DFT results

| Compound | Space group | Theory | Result | experiment |
|---|---|---|---|---|
| half-Heusler YNiBi | F-43m | r2SCAN | mass density 8.83 g/cm^3; energy above the lowest-energy combination of other phases -3 meV/atom; E_coh per atom 4.44 eV/atom | - |
| Cr2TaNbO8 | Imm2 | r2SCAN | mass density 6.44 g/cm^3; energy above the lowest-energy combination of other phases 4 meV/atom; E_coh per atom 6.44 eV/atom | - |
| cotunnite HfO2 | Pnma | r2SCAN | mass density 11.76 g/cm^3; energy above the lowest-energy combination of other phases 116 meV/atom; E_coh per atom 7.70 eV/atom | HfO2 (monoclinic, P21/c): cohesive energy = 7.81 eV per atom (atomization enthalpy at 298 K, thermochemical cycle); HfO2 (phase not stated): density = 10.2 g/cm³ |
| Cu2O(SO4) | Fddd | r2SCAN | mass density 4.47 g/cm^3; E_coh per atom 4.18 eV/atom | Cu2O(SO4) (dolerophanite, C2/m): density = 4.171 g/cm³ (298 K, X-ray density, X-ray diffraction) |
| rhombohedral YPt₅Bi | R-3m, No. 166 | r2SCAN | mass density 16.08 g/cm^3; energy above the lowest-energy combination of other phases 103 meV/atom; E_coh per atom 5.57 eV/atom; density of states at the Fermi level 0.57 per eV per atom | - |
| orthorhombic NdPt₃Cd₂In₃ | Amm2, No. 38 | r2SCAN | mass density 11.35 g/cm^3; density of states at the Fermi level 0.421 per eV per atom | - |
| rock salt NiO | - | r²SCAN+U+rVV10 | mass density 6.84 g/cm^3; energy above the lowest-energy combination of other phases -157 meV/atom | density = 6.67 g/cm³ (slightly nickel-deficient) |
| tetragonal CaCr₂As₂ | I4/mmm, No. 139 | r2SCAN | mass density 5.03 g/cm^3; energy above the lowest-energy combination of other phases 36 meV/atom; E_coh per atom 3.61 eV/atom; density of states at the Fermi level 0.48 per eV per atom | - |
| orthorhombic CoIrSe₂Br₄ | Fdd2, No. 43 | r²SCAN+rVV10 | mass density 6.34 g/cm^3; E_coh per atom 3.27 eV/atom | - |
| monoclinic Ba(BF₄)₂ | C2/m, No. 12 | r²SCAN+rVV10 | mass density 3.83 g/cm^3; energy above the lowest-energy combination of other phases -91 meV/atom; E_coh per atom 5.53 eV/atom | - |
| orthorhombic InOBr | Pmmn, No. 59 | optB86b-vdW | mass density 5.39 g/cm^3; energy above the lowest-energy combination of other phases 0 meV/atom | - |
| cubic ZrOSe | P2₁3, No. 198 | r2SCAN | mass density 6.19 g/cm^3; energy above the lowest-energy combination of other phases 34 meV/atom; E_coh per atom 6.31 eV/atom | - |
| trigonal SrZrCl₆ | P-31c, No. 163 | r2SCAN | mass density 2.47 g/cm^3; E_coh per atom 4.28 eV/atom | SrZrCl6 (phase not stated): density = 3.05 g/cm³ (298 K) |
| triclinic SiS₂OF₆ | P1, No. 1 | r²SCAN+rVV10 | mass density 2.25 g/cm^3; energy above the lowest-energy combination of other phases 165 meV/atom; E_coh per atom 4.11 eV/atom | - |
| tetragonal Hf₅Te₄ | I4/m, No. 87 | r2SCAN | mass density 10.69 g/cm^3; energy above the lowest-energy combination of other phases 27 meV/atom; E_coh per atom 5.26 eV/atom; density of states at the Fermi level 0.58 per eV per atom | - |
| LiNi2FeO4 | I4/mmm | r²SCAN+rVV10 | mass density 5.79 g/cm^3; energy above the lowest-energy combination of other phases 1 meV/atom; E_coh per atom 5.05 eV/atom | - |
| RbCuO2 | Cmcm | r2SCAN | mass density 3.87 g/cm^3; energy above the lowest-energy combination of other phases -81 meV/atom; E_coh per atom 3.72 eV/atom | - |
| orthorhombic Li₄Ag₂In | Cmmm, No. 65 | PBEsol | mass density 4.58 g/cm^3; density of states at the Fermi level 0.37 per eV per atom | - |
| tetragonal LaPd₂Sn₂ | P4/nmm, No. 129 | r2SCAN | mass density 8.60 g/cm^3; E_coh per atom 4.59 eV/atom; density of states at the Fermi level 0.53 per eV per atom | - |
| trigonal Ba₂FeOsO₆ | P-3m1, No. 164 | r2SCAN | mass density 7.63 g/cm^3; energy above the lowest-energy combination of other phases -41 meV/atom; E_coh per atom 5.59 eV/atom | - |
| tetragonal Ni₂RhAl₃ | P4/mmm, No. 123 | PBEsol | mass density 6.82 g/cm^3; density of states at the Fermi level 0.38 per eV per atom | - |
| RbFe2Se3 | Cmcm | r2SCAN | mass density 4.43 g/cm^3; energy above the lowest-energy combination of other phases -35 meV/atom; E_coh per atom 3.75 eV/atom | - |
| beta-Ga₂Se₃ | - | r²SCAN+D3 | mass density 5.08 g/cm^3; energy above the lowest-energy combination of other phases -25 meV/atom | - |
| cubic ZrFeRh₂ | Fm-3m, No. 225 | r2SCAN | mass density 9.50 g/cm^3; E_coh per atom 5.81 eV/atom; density of states at the Fermi level 1.012 per eV per atom | - |